First-principles data

Calculations on tetragonal V₂WIn [#123] with HSE06 yield an incompressibility of 159 GPa. With PET-OMAD-S (machine-learned potential), we obtain for orthorhombic In₃Ga₂AlAs₆ [#21] an incompressibility of 59 GPa. With PET-OMAD-S (machine-learned potential), we obtain for tetragonal PdPtS₂ [#98] an incompressibility of 118 GPa. Calculations on Al2Sn4O11 [P-1] with r2SCAN+D3(BJ) yield an incompressibility of 157 GPa. Calculations on LiNbIrTl [F-43m] with PET-OMat-S (machine-learned potential) yield an incompressibility of 150 GPa. Calculations on tetragonal HfAlC₂ [#123] with LDA yield an incompressibility of 222 GPa. Calculations on cubic TiNbMoCo [#216] with SevenNet-l3i5 (machine-learned potential) yield an incompressibility of 162 GPa. With PET-MAD-S 1.6 (machine-learned potential), we obtain for tetragonal La₂Ir₂GeSi [#99] an incompressibility of 55 GPa. Calculations on tetragonal MgNaAgSnS₄ [#82] with PBEsol yield an incompressibility of 47 GPa. Calculations on rhombohedral Mg₂Zn₃S₃Te₂ [#160] with PET-OMat-S (machine-learned potential) yield an incompressibility of 50 GPa. With r2SCAN, we obtain for orthorhombic SrAg₂SiS₄ [#23] an incompressibility of 51 GPa. Calculations on BeCd3Te4 [I-42m] with PET-OMAD-S (machine-learned potential) yield an incompressibility of 43 GPa. With MACE-MPA-0 (machine-learned potential), we obtain for cubic MgAgPtZn [#216] an incompressibility of 100 GPa. Calculations on monoclinic CuAu₃F₈ [#12] with rVV10 yield an incompressibility of 46 GPa. With PBEsol, we obtain for Cu2MnSnTeSe3 [Cm] an incompressibility of 60 GPa. Calculations on cubic Sc₄Sb₃Se [#221] with SevenNet-l3i5 (machine-learned potential) yield an incompressibility of 63 GPa. Calculations on orthorhombic NbVW [#74] with PBEsol yield an incompressibility of 233 GPa. With HSE06, we obtain for tetragonal LuCoIn₅ [#123] an incompressibility of 77 GPa. Calculations on tetragonal Ag₂CdSiSe₄ [#121] with SevenNet-l3i5+D3(BJ) (machine-learned potential) yield an incompressibility of 54 GPa. Calculations on Al2STe2 [Imm2] with PET-OMat-S (machine-learned potential) yield an incompressibility of 19 GPa. Calculations on monoclinic YSbS₃ [#11] with PBEsol yield an incompressibility of 64 GPa. With SevenNet-l3i5 (machine-learned potential), we obtain for tetragonal LaAg₂GeSi [#107] an incompressibility of 82 GPa. Calculations on monoclinic CaTa₂O₆ [#12] with PBEsol yield an incompressibility of 104 GPa. Calculations on trigonal Bi₄As₂S₃ [#164] with rVV10 yield an incompressibility of 45 GPa.